Mg5NiO6 (C2/m, no. 12); r2SCAN+U; electron band mass 34.00 mₑ
KBiTe2O8 (C2/c, no. 15); r²SCAN; electron band mass 0.88 mₑ
CsMnBi (P4/nmm, no. 129); r2SCAN+rVV10; electron band mass 0.44 mₑ
Ba3Sb2(PO4)4 (C2/c, no. 15); r²SCAN; electron band mass 9.10 mₑ